Calculated properties

compound	symmetry	functional	room-temperature resistivity [μΩ-cm]
Al2Zn2Ca	P4/mmm	r2SCAN	8.7